{"formula": "orthorhombic VWNiIr", "sg": "Pmmm, #47", "xc": "DFT-r2SCAN", "bulk modulus B [GPa]": 291}
{"formula": "LuCoC2", "sg": "Amm2", "xc": "DFT-r2SCAN", "bulk modulus B [GPa]": 189}
{"formula": "tetragonal RuRh2Al3", "sg": "P4/mmm, #123", "xc": "DFT-r2SCAN", "bulk modulus B [GPa]": 217}
{"formula": "tetragonal Ca2GeB2O7", "sg": "P-42_1m, #113", "xc": "DFT-r2SCAN", "bulk modulus B [GPa]": 145}